Computed values

According to DFT (PBEsol), cubic In2Co6CN (Fm-3m) has an energy of mixing from Co3InN and Co3InC in the Pm-3m structure of 9.593 meV/atom, a Poisson's ratio (Hill average) of 0.301, a longitudinal speed of sound in a polycrystal of 6.295 km/s, a transverse speed of sound in a polycrystal of 3.358 km/s and an elastic Debye temperature of 503.8 K.